Simulation summary

We ran r2SCAN on monoclinic Fe2TlNaS4 in C2, monoclinic (remark: doubtful: it relaxed to a cell whose proportions differ from the given one's by over 8%) and found that its net magnetization is 0.0 Bohr magnetons per atom.
We ran PET-MAD-S 1.6 (machine-learned potential) on KInSi in P-6m2 and found that its Voigt–Reuss–Hill shear modulus is 22.62 GPa, its aggregate Young's modulus Y (VRH) is 55.39 GPa, its C11 is 95.83 GPa, its C12 is 32.02 GPa, its C13 is 2.24 GPa and its C33 is 56.92 GPa.
When tetragonal CoIrTiGe in I-4m2, tetragonal is calculated with RPA@r2SCAN, the enthalpy of formation is -0.5 eV per atom.
We ran HSE06 on orthorhombic CdSr2As2 in Cmc2_1, orthorhombic and found that its calculated bandgap energy is 1.2 eV.
We ran HSE06 on hexagonal CuPdSr2As2 in P-6m2, hexagonal and found that its C33 is 92.72 GPa, its C44 is 31.91 GPa, its ν (Hill average) is 0.262, its v_L (polycrystal) is 4.383 km s⁻¹, its transverse wave speed c_T in a polycrystalline solid is 2.489 km s⁻¹ and its elastic-constant Debye temperature T_D is 288.9 K.
When tetragonal Zn2BeMnO4 in I-42m, tetragonal (-2.4% uniaxial deformation along [110]) is calculated with r2SCAN, the net magnetization is 0.6 Bohr magnetons per atom.
When orthorhombic NiWB in Cmcm, orthorhombic is calculated with r2SCAN, the V/N is 10 Å³ per atom.
We ran BEEF-vdW on cubic RhIrHfMg in F-43m, cubic and found that its V/N is 16 Å³ per atom.
When tetragonal NiHf2 in I4/mcm, tetragonal is calculated with HSE12s, the D(E) averaged from about 0.2 eV below to about 0.2 eV above E_F is 0.436 states/eV per atom.
When InGa4Sb3As2 in R3m is calculated with PET-OMAD-S (machine-learned potential), the K_0 is 51 GPa.
We ran LDA on monoclinic ordered In0.75Al0.25P0.5Sb0.5 in Cm, monoclinic (remark: doubtful: it includes the strain energy of another functional's geometry) and found that its enthalpy of formation is -0.1 eV per atom.
We ran r2SCAN on hexagonal AgYGe in P6_3mc, hexagonal and found that its V/N is 21 Å³ per atom.
We ran MS-PBEl on monoclinic SnHgCu2Se3Te in Cm, monoclinic (remark: doubtful: it includes the strain energy of another functional's geometry) and found that its enthalpy of formation is -0.2 eV per atom.
We ran PET-OMAD-S (machine-learned potential) on orthorhombic ordered Zr0.5Ti0.25Hf0.25O2 in C222, orthorhombic and found that its V/N is 13 Å³ per atom.
When trigonal Pt2HfSe4Te2 in P-3m1, trigonal (lattice fixed to that of TiPt2Se4Te2) is calculated with optB88-vdW (remark: doubtful), the D(E) averaged from about 0.2 eV below to about 0.2 eV above E_F is 0.301 states/eV per atom.
We ran r2SCANh on CaPbF6 in Fm-3m (at 4 GPa) and found that its calculated bandgap energy is 6.0 eV.
We ran PBEsol on triclinic ordered AgCd0.5Zn1.5AlS4 in P1, triclinic and found that its ⟨ε_∞⟩ is 6.114 and its zero-frequency electronic refractive index (directional average) is 2.473.
When rhombohedral WTa4 in R-3m, rhombohedral is calculated with EAM (force field), the V/N is 18 Å³ per atom.
When orthorhombic TiNbSi2 in Amm2, orthorhombic is calculated with PBEsol, the D(E) averaged from about 0.2 eV below to about 0.2 eV above E_F is 0.594 states/eV per atom, the average Fermi velocity is 3.854 10⁵ m/s, the Voigt–Reuss–Hill shear modulus is 98.70 GPa, the aggregate Young's modulus Y (VRH) is 249.7 GPa, the intraband plasma frequency ω_p (isotropic average) is 4.356 eV and the ρ_0λ averaged over transport directions is 11.83 10⁻¹⁶ Ω m².
When triclinic GaPSSe3 in P1, triclinic is calculated with r2SCAN, the electron band mass is 0.79 m0.
We ran AM05+SOC on hexagonal Co2CuAgO4 in P-6m2, hexagonal (remark: doubtful: the gap is so narrow that the bands may be inverted) and found that its electron band mass is 0.57 m0.
We ran r2SCAN+D3(BJ)-ATM on triclinic GaAgCl3Br in P1, triclinic (remark: doubtful: it includes the strain energy of another functional's geometry) and found that its enthalpy of formation is -1.1 eV per atom.
We ran PBEsol on monoclinic Pd3Pt6ScY2 in C2/m, monoclinic ((010)-plane biaxial strain: -0.75%) and found that its calculated bandgap energy is 0.0 eV.
We ran MS2 on CuAlCl4 in I-4 (remark: doubtful: it includes the strain energy of another functional's geometry) and found that its enthalpy of formation is -1.2 eV per atom.
When monoclinic SnTiS3Se in Pm, monoclinic is calculated with rVV10 (remark: without LO-TO splitting), the highest Γ-point phonon frequency is 315 1/cm.
When trigonal MoTiGeC3 in P3m1, trigonal ((0001)-plane biaxial strain: -1.6%) is calculated with HISS, the V/N is 12 Å³ per atom.
We ran PBEsol on tetragonal GaKSe2 in I-42d, tetragonal and found that its enthalpy of formation is -0.9 eV per atom.
We ran MACE-MPA-0 (machine-learned potential) on stannite SnHgCu2S4 ((001)-plane biaxial strain: -0.75%) (remark: without LO-TO splitting) and found that its highest Γ-point phonon frequency is 318 1/cm.
We ran r2SCAN on rhombohedral Ac2SH4 in R-3m, rhombohedral and found that its calculated bandgap energy is 3.1 eV.
When cubic Cd2Zn in Fm-3m, cubic is calculated with HSE06, the v_L (polycrystal) is 3.020 km s⁻¹, the transverse wave speed c_T in a polycrystalline solid is 1.400 km s⁻¹ and the elastic-constant Debye temperature T_D is 167.1 K.
When orthorhombic ordered Zr0.5Ti0.5Si in Amm2, orthorhombic is calculated with rev-vdW-DF2, the V/N is 16 Å³ per atom.
We ran r2SCAN on cubic ZnCu4Er in F-43m, cubic (remark: doubtful: the run may have ended in a false, metastable or unconverged electronic or spin state) and found that its D(E) averaged from about 0.2 eV below to about 0.2 eV above E_F is 1.596 states/eV per atom, its spin polarisation in the vicinity of the Fermi level is -72.93 % and its maximum local spin moment is 2.692 Bohr magnetons.